Computed values

Mg-for-Ga substitution with extra H near the interface of a-SiO2 capping a-InGaZnO4 (model 2), d_int = 3.9 Å (in a-InGaZnO4, from interface #1) by DFT (r2SCAN) (remark: one site in one model; not checked against measurements) → E_bind of H (isolated-atom reference, positive = stable against loss of the atom), same charge +1 with and without the atom 3.78 eV, E_bind of H (isolated-atom reference, positive = stable against loss of the atom), same charge 0 with and without the atom 4.63 eV, binding energy with respect to atomic H (positive = exothermic binding) at EF = EV of amorphous InGaZnO4 4.24 eV, binding energy of H relative to a free H atom (positive if bound), Fermi level at midgap of amorphous InGaZnO4 4.29 eV, detachment energy of hydrogen as a free atom when the Fermi level lies at the conduction band edge of amorphous InGaZnO4 3.53 eV
O dangling bond (backed by one Si) with added H near the interface of SiO2 on Si(111), d_int = 4.2 Å (in a-SiO2, from interface #1) by hybrid DFT (HSE06) (remark: one site in one model; the defect moves or rebonds away from this site; a lower structure may be missing; this method missed its lab check) → binding energy Eb with respect to a free H atom (EF at the Si VBM, Eb > 0 if bound) 2.51 eV, H detachment energy to a free atom (electron chemical potential at Si midgap, positive if bound) 3.07 eV, energy gained on binding a free hydrogen atom when the Fermi level lies at the conduction band minimum of silicon 3.64 eV